Simulation summary

According to HSE, the (100) surface of LaCuS2 (space group Pnma) (7.2 Å film) has a computed min. direct gap of 2.944 eV.
According to GGA-PBEsol, a rhombohedral Mo3V3Si2(10-10) slab (space group R32, no. 155) (film thickness 7.8 Å) has an electron work function of 4.18 eV.